DFT results

- rhombohedral F<sub>6</sub>PtRa (space group R-3), temperature: 300: Boltzmann equation in PET-MAD, on a structure that the potential relaxed and DFT didn't isotropic average of the lattice thermal conductivity κ<sub>l</sub> at room temperature from MLP-based BTE calculations 2.14 W/(m K), κ<sub>L</sub> along the highest-κ<sub>L</sub> direction (BTE, MLIP, 300 K) 3.34 W/(m K), MLIP-BTE phonon thermal conductivity at room temperature, minimised over all directions 1.54 W/(m K), MLIP-based Boltzmann-transport lattice thermal conductivity anisotropy (highest/lowest direction) at room temperature 2.17, orientation-averaged phonon thermal conductivity at room temperature excluding phonon-isotope scattering (BTE with MLIP force constants) 2.14 W/(m K), MLIP-predicted mean relative line width of the phonon modes at room temperature from the Peierls-Boltzmann equation 3.3 %